DFT results

We ran GGA-PBEsol on TaSi4Ge5 (Cm, #8) and found that its mean distance from the Ta site to its 4 nearest neighbours is 2.525 Å.

When TaSiC2 (Pm, #6) is calculated with GGA-PBE, the mean distance from the Ta site to its 4 nearest neighbours is 2.093 Å.